Calculated properties

r²SCAN predicts that BaPd2Y (P4/mmm, tetragonal) (remark: metallic, and in good metals electrons carry most of the heat) has a Pugh's ratio B/G of 2.60, a longitudinal elastic wave velocity (vl) of 3.43 km/s, a speed of sound (transverse waves) of 1.73 km/s, a Debye-averaged speed of sound of 1.94 km/s, a Debye temperature θD of 197 K and an amorphous limit of the lattice thermal conductivity of 0.45 W/m-K. r²SCAN gives Al3MoNi12 (P4/mmm, tetragonal) a plasma frequency of 2.11 eV, an rms electron group velocity at EF of 2.11 ×10⁵ m/s, an electrical resistivity times electron MFP of 29.0 ×10⁻¹⁶ Ω m², a minimum plasma energy ħω_p of 1.38 eV, a maximum plasma frequency of 2.39 eV and a product of bulk resistivity and mean free path (ρ0λ) along the optimal axis of 22.3 ×10⁻¹⁶ Ω m². r²SCAN gives CuF6Pd2 (P42/mnm, tetragonal) an effective mass of electrons of 3.50 m_0. r2SCAN+rVV10 gives AlBi2IS4 (C2/m, monoclinic) an electron effective mass at 7° from the normal to the bc plane of 0.34 m_0, an electron mass parallel to the b-axis of 0.42 m_0 and a me* at 7° from c of 0.74 m_0. r2SCAN+rVV10 gives AgCuSb2Sr2 (P-6m2, hexagonal) a formation energy of -0.83 eV atom⁻¹. r2SCAN+U gives CaNi2O12Sr3W2 (P1, triclinic) an abs(m_spin) on Ni (SOC) of 1.71 Bohr magnetons. r²SCAN predicts that Ga5RhSc3 (Amm2, orthorhombic) has a mean imaginary part of the interband dielectric function from 800 to 2500 nm of 29. r²SCAN gives Co2MoGa (Fm-3m) an imaginary dielectric function ε2 (interband only) at 0.5 eV of 8.5, an imaginary dielectric function ε2 (interband only) at 0.75 eV of 10, an imaginary dielectric function ε2 (interband only) at 1 eV of 13, an imaginary dielectric function ε2 (interband only) at 1.25 eV of 11, an imaginary dielectric function ε2 (interband only) at 1.5 eV of 13 and an imaginary dielectric function ε2 (interband only) at 2 eV of 41. r2SCAN shifted to the HSE06 gap + spin-orbit coupling predicts that AuCaScTe3 (P21/m, monoclinic) has a theoretical excess of the optical onset over the energy gap of 0.10 eV, an optical absorption edge at 10 μm⁻¹ (direct transitions only) of 1.90 eV, a 589 nm absorption coefficient due to k-conserving transitions of 17 per μm and a theoretical maximum power conversion efficiency of a 0.5 μm thick solar cell from direct absorption of 10.6 %. r²SCAN predicts that NiSiV6 (Pm-3, cubic) has a saturation magnetization of 0.32 T and a DOS spin polarization at EF of 38 %. r2SCAN+rVV10 predicts that Br6CaCe2 (C2/m, monoclinic) has an in-plane conduction-band effective mass of 19 m_0, a conduction-band density-of-states effective mass of 18 m_0, a Nc at 300 K of 1.9e+21 cm⁻³, an energy distance to the next-lowest conduction band with the same spin orientation of 0.00 eV, an energy separation to the opposite-spin conduction band minimum of 0.08 eV and a hole mass of 4.3 m_0. r2SCAN+rVV10 predicts that H2IKSe (Pmma, orthorhombic) has a formation energy of -0.64 eV atom⁻¹. r2SCAN+rVV10 shifted to the HSE06 gap gives BaS2Sn (P21/c, monoclinic) a b-axis refractive index at 589 nm of 2.82, a 589 nm refractive index along an indicatrix axis inclined at 44° to a of 2.83 and a principal refractive index at 589 nm (axis inclined 36° to c) of 2.89. r²SCAN predicts that AuBa3Pt2 (Cmmm, orthorhombic) has a distance between the nearest barium and platinum atoms of 3.28 Å and a distance between the nearest barium and gold atoms of 3.36 Å. r2SCAN+U predicts that NH4VP2O7 (P21/c) has an effective mass of electrons of 9.30 m_0. r2SCAN+U predicts that Ba4Cu3O9Sn (Pm-3n, cubic) has an abs(m_spin) on Cu (SOC) of 0.57 Bohr magnetons. r2SCAN+rVV10 gives Y5AuSb2 (Pnma) an Y 4d projected DOS at the Fermi level (states/eV per Y atom) of 0.95, an Au 5d projected DOS at the Fermi level (states/eV per Au atom) of 0.098, a Sb 5s projected DOS at the Fermi level (states/eV per Sb atom) of 0.007 and a Sb 5p projected DOS at the Fermi level (states/eV per Sb atom) of 0.077. r2SCAN+rVV10 gives Cl2HfS2 (C2/m, monoclinic) an electron effective mass me* at 3° to [101] of 1.1 m_0, an effective mass of electrons in the [10−1] direction of 2.5 m_0 and an electron mass parallel to the b-axis of 3.2 m_0. r²SCAN gives CaO2 (Cmcm, orthorhombic) a pressure derivative of the band gap of 15.1 meV/GPa, a theoretical volume deformation potential of the band gap aV of -0.80 eV, a theoretical dE_g^dir/d ln V of -1.43 eV and a bulk modulus (K) of 52.9 GPa. r²SCAN predicts that Ca3Ag8Ga3 (Immm) has a width of the energy range where the principal components of Re ε differ in sign of 0.00 eV and a mean imaginary part of the interband dielectric function from 800 to 2500 nm of 53. r²SCAN gives RhRu (P-6m2, hexagonal) a number of electrons in occupied 4d states per Ru atom of 7.2, a barycentre of the filled part of the Ru 4d band referenced to the Fermi energy of -3.27 eV, a number of electrons in occupied 4d states per Rh atom of 8.1 and a barycentre of the filled part of the Rh 4d band referenced to the Fermi energy of -3.54 eV. r2SCAN+U predicts that AcAsO6V (P312, trigonal) has a formation energy of -2.59 eV atom⁻¹. HSE gives C12H12Cl2CuN4O10 (P-1, triclinic) a theoretical direct band gap of 4.21 eV. r²SCAN predicts that Mo2VW4 (P-1, triclinic) has a V 3d projected DOS at the Fermi level (states/eV per V atom) of 0.49, a W 5d projected DOS at the Fermi level (states/eV per W atom) of 0.29 and a Mo 4d projected DOS at the Fermi level (states/eV per Mo atom) of 0.35.